Calculated properties

Ti3Pd2PtIn3 (space group P-62m, #189); r2SCAN meta-GGA; polycrystalline transverse sound velocity: 2.362 km s⁻¹; Debye temperature from elastic wave velocities: 303.2 K
Zr2TiGaC (space group Cmcm, #63); SevenNet-l3i5 (machine-learned potential); polycrystalline transverse sound velocity: 2.780 km s⁻¹; Debye temperature from elastic wave velocities: 361.3 K
Pd5Ag2CuAuSn3 (space group Cm, #8); PET-MAD-S 1.6 (machine-learned potential); polycrystalline transverse sound velocity: 1.448 km s⁻¹; Debye temperature from elastic wave velocities: 190.3 K
Mn3FeB4 (space group Pc, #7); MACE-MPA-0 (machine-learned potential); polycrystalline transverse sound velocity: 5.358 km s⁻¹; Debye temperature from elastic wave velocities: 886.2 K
ordered CuMnGaSe2.5S0.5 (space group P1, #1); PET-OMat-S (machine-learned potential) (remark: not the ground state); polycrystalline transverse sound velocity: 2.108 km s⁻¹; Debye temperature from elastic wave velocities: 248.4 K
ordered Zr2Al0.75In0.25 (space group Imm2, #44); MACE-MPA-0 (machine-learned potential); polycrystalline transverse sound velocity: 2.907 km s⁻¹; Debye temperature from elastic wave velocities: 350.4 K
Ti2MoMn3 (space group P4/mmm); GGA-PBEsol; polycrystalline transverse sound velocity: 3.481 km s⁻¹; Debye temperature from elastic wave velocities: 496.5 K
LaLu2NiAl3Ge2 (space group Amm2, #38); PET-OMat-S (machine-learned potential); polycrystalline transverse sound velocity: 2.763 km s⁻¹; Debye temperature from elastic wave velocities: 337.1 K
HfTiZrNi4Si4 (space group Imm2, #44); GGA-PBEsol; polycrystalline transverse sound velocity: 3.943 km s⁻¹; Debye temperature from elastic wave velocities: 548.2 K
ordered FeCoSi0.25Ge0.75 (space group Pm, #6); PET-OMat-S (machine-learned potential); polycrystalline transverse sound velocity: 2.646 km s⁻¹; Debye temperature from elastic wave velocities: 389.9 K
Ce2Ni2Al3Si5 (space group Cm, #8); PET-OMat-S (machine-learned potential); polycrystalline transverse sound velocity: 3.125 km s⁻¹; Debye temperature from elastic wave velocities: 407.2 K
CoPtNi3 (space group R3m); GGA-PBEsol; polycrystalline transverse sound velocity: 3.000 km s⁻¹; Debye temperature from elastic wave velocities: 440.2 K
Si5Ge3N16 (space group P-1); PET-OMat-S (machine-learned potential); polycrystalline transverse sound velocity: 7.608 km s⁻¹; Debye temperature from elastic wave velocities: 1242 K
Ca2Li8AsP3 (space group Pm); PET-OMat-S (machine-learned potential); polycrystalline transverse sound velocity: 4.187 km s⁻¹; Debye temperature from elastic wave velocities: 533.7 K
ZnInGaSnN4 (space group Pm, #6); MACE-MPA-0 (machine-learned potential); polycrystalline transverse sound velocity: 3.053 km s⁻¹; Debye temperature from elastic wave velocities: 422.2 K
Hf2TiPt2NiAl3 (space group Amm2, #38); HSE06 hybrid DFT; polycrystalline transverse sound velocity: 2.857 km s⁻¹; Debye temperature from elastic wave velocities: 374.1 K